With r2SCAN, we obtain for hexagonal Pt$_2$SrB (P6$_2$22, #180) a lowest of the three principal plasma energies of 2.21 eV, a middle principal plasma frequency normalised by the highest of 0.56, a plasmonic FOM (−Re ε/Im ε) at 633 nm of 0.14, a spectral reflectance at 633 nm of 52 %, a polarization contrast in reflectance at 633 nm of 6 points and an average interband ε$_2$ from 800 to 2500 nm of 30.2.

With r2SCAN+rVV10, we obtain for SbAsTe3 (C2/m) a lattice contribution to the thermal conductivity at room temperature, maximized over direction (Boltzmann equation, r2SCAN functional) of 1.78 W m-1 K-1.

With r2SCAN, we obtain for a (11$\bar{1}$)-oriented monoclinic ordered Mg$_{0.5}$Hg$_{0.5}$F$_2$ surface (P2$_1$/c, #14) a specific surface energy of 0.53 J m-2.

Calculations on rhombohedral SnLa$_2$Te (R$\bar{3}$m, #166) with r2SCAN yield a density ρ of 6.11 g cm⁻³, an E$_{compound}$ − E$_{competing}$ phases of 12 meV per atom, an E$_{coh}$ of 4.76 eV per atom and an electronic density of states at the Fermi level N(E$_F$) of 0.15 per eV per atom.

With r2SCAN+rVV10, we obtain for trigonal Pt$_2$AgSe$_3$ (P$\bar{3}$m1, #164) a lattice contribution to the thermal conductivity at room temperature, maximized over direction (Boltzmann equation, r2SCAN functional) of 3.32 W m-1 K-1.

Calculations on CrSi2-type tantalum digermanide (compare: mixture) with RPBE against the same mixture relaxed again yield a RPBE formation energy with respect to the mixture of competing phases of -1 meV per atom.

Calculations on Ta2V3Si (P63/mmc) with r2SCAN yield a density ρ of 10.32 g cm⁻³, an E$_{compound}$ − E$_{competing}$ phases of 36 meV per atom, an E$_{coh}$ of 6.14 eV per atom and an electronic density of states at the Fermi level N(E$_F$) of 0.90 per eV per atom.

Calculations on W2O3I4 (C2/m) with r2SCAN+D4 (remark: the magnetic order is undecided) yield a largest atomic magnetic moment of 0.05 μB, a μ_0M_s of 0.01 T, an absolute DOS spin polarization at E$_F$ of 3 % and an energy gain of the FM state over the most stable alternative spin configuration of -5 meV per magnetic atom.